La4 P2 Se1 Te1 [P2/m] | r2SCAN+rVV10 | ħω_p (intraband, unscreened): 3.56 eV | minimum Drude plasma frequency over polarization directions: 3.08 eV | energy of the lowest plasmon mode: 1.48 eV | transparency bandwidth above the plasmon resonance: 0.51 eV | percentage of solar radiation absorbed by an opaque slab: 63 % | fraction of daylight transmitted by a 10-nm-thick film: 68 %
Sc-Ni-Cu compound Sc2Ni2Cu [P4/mbm] | DFT-r2SCAN | avg. Bader vol. (Sc): 10.8 Å³ | avg. Bader vol. (Ni): 18.3 Å³ | avg. Bader vol. (Cu): 18.6 Å³
Cs2HPO3 [Pnma] | DFT-r2SCAN | number of electrons in occupied 5p states per Cs atom: 5.9 | cesium 5p band centre (filled states only, valence band top at zero): -6.64 eV | number of electrons in occupied 1s states per H atom: 1.2 | hydrogen 1s band centre (filled states only, valence band top at zero): -3.70 eV | number of electrons in occupied 3p states per P atom: 1.5 | phosphorus 3p band centre (filled states only, valence band top at zero): -4.81 eV
LaScTe3 [Pnma] | DFT-HSE06 | calculated lowest direct bandgap: 1.42 eV | calculated band gap with SOC: 1.13 eV | calculated Eg^dir (with SOC): 1.13 eV
zirconium titanium oxide ZrTiO4 [C2/m] | DFT-r2SCAN | nearest-neighbour Ti–O distance: 1.82 Å | nearest-neighbour Zr–O distance: 1.95 Å
Th2SbON [I-4m2] | DFT-r2SCAN | band gap Eg neglecting spin-orbit coupling (r2SCAN): 0.79 eV
Ca-In-Ga compound CaInGa3 [Pmn21] | DFT-r2SCAN | nearest-neighbour In–Ga distance: 2.64 Å | closest Ga–Ga contact distance: 2.68 Å | nearest-neighbour Ca–Ga distance: 2.97 Å
Zn3(PO4)2 [P-1] | r2SCAN shifted to the HSE06 gap | lowest photon energy with direct absorption coefficient α_dir ≥ 1 μm⁻¹: 6.19 eV | calculated E_onset − Eg: 0.91 eV | lowest photon energy with direct absorption coefficient α_dir ≥ 10 μm⁻¹: 7.31 eV | absorption coefficient at 589 nm from direct transitions: 0.00 per μm | ideal solar cell efficiency η (thickness L = 0.5 μm, direct absorption): 0.0 %
Ga-Sn compound GaSn2 [R-3m] | DFT-r2SCAN | electronic density of states at the Fermi level N(EF): 0.43 per eV per atom
calcium palladium germanide Ca3Pd3Ge [Cmcm] | DFT-r2SCAN | reflectance at a wavelength of 450 nm: 46 % | reflectance at a wavelength of 550 nm: 48 % | reflectance at a wavelength of 633 nm: 58 % | reflectance at a wavelength of 650 nm: 60 %
Pd12GeBi3 [P4/mmm] | DFT-r2SCAN | Fermi-level DOS including spin-orbit effects: 0.64 per eV per atom
nickel silicide Ni5Si3 [Cmmm] | DFT-r2SCAN | λ_dip (reflectance): 750 nm | reflectance at the local minimum of the reflection spectrum: 47 %
La-Cu-Zn-Al compound LaCu2ZnAl [I-4m2] | DFT-r2SCAN | abs(CQ) for Cu: 8.13 MHz | Cu NQR frequency ν_NQR (highest line): 4.66 MHz | EFG Vzz (Zn): 0.34 ×10²¹ V/m² | electric field gradient asymmetry η at the zinc nucleus: 0.00 | abs(CQ) for Zn: 1.01 MHz | Zn NQR frequency ν_NQR (highest line): 0.302 MHz
Au3 Bi1 Ge1 [Imma] | DFT-r2SCAN | 5d-projected local density of states at the Fermi level per eV per gold atom: 0.091 | 4s-projected local density of states at the Fermi level per eV per germanium atom: 0.080 | 4p-projected local density of states at the Fermi level per eV per germanium atom: 0.44 | 6s-projected local density of states at the Fermi level per eV per bismuth atom: 0.015 | 6p-projected local density of states at the Fermi level per eV per bismuth atom: 0.35
C17H14BrFO2S [P-1] | r2SCAN+rVV10 | effective mass of holes in a direction inclined at 18° to [110]: 3.1 m_e | effective mass of holes in a direction inclined at 11° to [1−10]: 3.6 m_e
Y4CSe [P2/m] | DFT-r2SCAN | avg. Bader vol. (Y): 25.0 Å³ | avg. Bader vol. (C): 22.4 Å³ | avg. Bader vol. (Se): 32.5 Å³
Mn-Ir compound MnIr5 [Cmmm] | DFT-r2SCAN | closest Ir–Ir contact distance: 2.71 Å | nearest-neighbour Mn–Ir distance: 2.71 Å
Ge1 N2 S1 Sc4 [P-6m2] | DFT-r2SCAN | abs. cross section per particle volume (small sphere in water, 400–700 nm): 23 μm²/μm³ | abs. cross section per particle volume (small sphere in water, 700–1350 nm): 5.5 μm²/μm³
Ca2Zn4GaSi3 [P-4m2] | DFT-r2SCAN | abs. cross section per particle volume (small sphere in water, 400–700 nm): 9.1 μm²/μm³ | abs. cross section per particle volume (small sphere in water, 700–1350 nm): 7.3 μm²/μm³
Sc-Pd-In compound ScPd6In [P4/mmm] | DFT-r2SCAN | elastic shear modulus: 51.0 GPa | Young's modulus: 138 GPa | Poisson's coefficient ν: 0.36 | ρ_calc: 10.5 g/cm^3 | bulk modulus: 160 GPa | universal elastic anisotropy index: 1.6
beta-TeI [C2/m] | r2SCAN+rVV10 | effective hole mass along a direction tilted 12° from the normal to the b–c plane: 0.93 m_e | effective mass of holes at 12° to the c-axis: 1.3 m_e | effective hole mass parallel to b: 2.1 m_e
iron telluride FeTe [Cmme] | r2SCAN+rVV10 | EFG Vzz (Fe): -3.45 ×10²¹ V/m² | electric field gradient asymmetry η at the iron nucleus: 0.37 | EFG Vzz (Te): -3.20 ×10²¹ V/m² | electric field gradient asymmetry η at the tellurium nucleus: 0.34
C13H8Cu2N3O4 [Cc] | r2SCAN+rVV10 | B/G: 3.06 | longitudinal wave speed cL: 5.06 km/s | speed of sound (transverse waves): 2.41 km/s | Debye sound velocity vD: 2.72 km/s | Debye temperature θD: 368 K | κL,min: 1.1 W m⁻¹ K⁻¹
Ca-La-Zn compound CaLa2Zn2 [P4/mbm] | DFT-r2SCAN | 3d-projected local density of states at the Fermi level per eV per calcium atom: 0.39 | 5d-projected local density of states at the Fermi level per eV per lanthanum atom: 1.29 | 4f-projected local density of states at the Fermi level per eV per lanthanum atom: 0.11 | 3d-projected local density of states at the Fermi level per eV per zinc atom: 0.012